Computed values

SrGaGe (space group P6$_{3}$/mmc) was studied in r2SCAN, where its K$_{0}$ equals 51 GPa. HoN (100) on a rhombohedral Al$_{2}$O$_{3}$ (0001) substrate was studied in r²SCAN+rVV10, where its interface separation energy equals 1.91 J/m2, its shortest interatomic distance across the interface equals 1.86 Å and its interface dipole equals 0.290 eV. Sr$_{3}$P$_{2}$O$_{8}$ (0001) on a Na$_{2}$Se (111) substrate was studied in r²SCAN+rVV10, where its interface separation energy equals 0.635 J/m2, its shortest interatomic distance across the interface equals 2.25 Å and its interface dipole equals -1.80 eV. Al (111) on an Er (0001) substrate was studied in r²SCAN+rVV10, where its interface separation energy equals 2.68 J/m2, its shortest interatomic distance across the interface equals 2.87 Å and its junction contact potential equals 0.728 eV. Within r²SCAN+rVV10 with HSE06 band edges, AlAs (110) with an Ag (110) overlayer (remark: this method failed a lab check: a barrier's change between two metals on one substrate) is found to have an electron Schottky barrier of 0.993 eV and a hole Schottky barrier of 0.987 eV. a Be$_{3}$Y gate on amorphous SiO$_{2}$ was studied in r2SCAN (remark: a learned potential made the glass), where its effective metal work function equals 3.18 eV, its vacuum WF of the gate electrode with the dielectric removed equals 2.82 eV and its unrelaxed interfacial separation energy per unit area equals 2.65 J/m2. RbHoS$_{2}$ (10-14) with a SrGa$_{4}$ (101) overlayer was studied in r²SCAN+rVV10 with HSE06 band edges (remark: this method failed a lab check: a barrier's change between two metals on one substrate; 4f levels left out), where its electron Schottky barrier equals 1.01 eV and its hole Schottky barrier equals 2.14 eV. CH on ZrNBr was studied in HSE06 with r²SCAN's spin-orbit shift (remark: unreliable, as it has next to no gap), where its theoretical bandgap of ZrNBr equals 2.58 eV and its theoretical bandgap of CH equals 4.32 eV.